Formula  Symmetry  Theory  Bulk elastic modulus [GPa]
NbAgNi4  F-43m  DFT-HSE06  209